Calculated properties

r2SCAN+rVV10 gives monoclinic PdCrSe<sub>3</sub> [P2<sub>1</sub>/c] a maximum local magnetic moment of 2.79 Bohr magnetons, a μ<sub>0M</sub> of 0.32 T, a spin polarization ratio at the Fermi energy (absolute value) of 2 % and a lowest energy among non-FM spin configurations, referenced to FM of 10 meV per magnetic atom. r2SCAN+U gives cubic KLaFe<sub>12</sub>O<sub>20</sub> [F23] a calculated min. direct gap of 2.93 eV. r2SCAN gives monoclinic BiV<sub>2</sub>O<sub>6</sub> [P2<sub>1</sub>/m] a volume per atom of 12 Å^3/atom. r2SCAN predicts that rhombohedral Tl<sub>6</sub>IrO<sub>12</sub> [R-3] has a B<sub>0</sub> of 136 GPa. r2SCAN gives hexagonal ZrTiGe<sub>2</sub>N<sub>5</sub> [P-6m2] a calculated band-gap energy of 0.0 eV. r2SCAN gives the (0001) surface of ScBe4C2N [R3m] (remark: may be polar) a surface energy per unit area of 1.7 J/m^2. G₀W₀@HSE06 with spin-orbit coupling predicts that rhombohedral ZnSiSb<sub>2</sub> [R3m] (start: HSE06) has a G₀W₀ margin of the topological class of 0.07 eV. r2SCAN predicts that Fe3Ni3P2 [C2] has a density ρ of 7.57 g/cm^3, an E<sub>hull</sub> (compound itself excluded from the hull) of 4 meV atom⁻¹, a cohesive energy (E<sub>coh</sub>) of 4.71 eV/atom and a density of states at the Fermi level of 0.44 per eV per atom.